DFT results

formula  symmetry  functional  result
RbLiTeI6  P312  r²SCAN+rVV10  nearest neighbours (Li–I) 2.95 Å; nearest neighbours (Te–I) 2.96 Å; nearest neighbours (Rb–I) 3.57 Å
BaBiO(AsO4)  P-1  r²SCAN shifted to the HSE06 gap  onset of direct absorption at 1 per μm 4.95 eV; theoretical onset above band gap 0.20 eV; onset of direct absorption at 10 per μm 5.19 eV; direct absorption at 589 nm 0.00 per μm; efficiency of an ideal solar cell 0.5 μm thick by direct absorption 0.0 %
NiCr3P6Te2O24  P1  r²SCAN+U  bulk modulus 58 GPa
BaNiScSe3  P-1  r²SCAN+rVV10  volume 24.5 Å³ per atom
Pd7Al3  C2/m  r2SCAN meta-GGA  interband ε2 (3 eV) 10; interband ε2 (5 eV) 5.3
RaCeCuS3  Cmcm  r²SCAN+rVV10  mean Bader charge (Ra) 1.52 e; mean Bader charge (Ce) 1.83 e; mean Bader charge (Cu) 0.40 e; mean Bader charge (S) -1.25 e
Ba2MnO3  C2/c  r²SCAN+U  elastic constant (C44) 41.2 GPa; elastic constant (C55) 42.4 GPa; elastic constant (C66) 29.0 GPa; elastic constant (C15) -10.5 GPa; elastic constant (C25) -2.7 GPa; elastic constant (C35) 2.9 GPa
MgHfRuRh  F-43m  r2SCAN meta-GGA  mean Bader basin volume (Mg) 5.1 Å³; mean Bader basin volume (Hf) 13.1 Å³; mean Bader basin volume (Ru) 22.6 Å³; mean Bader basin volume (Rh) 22.5 Å³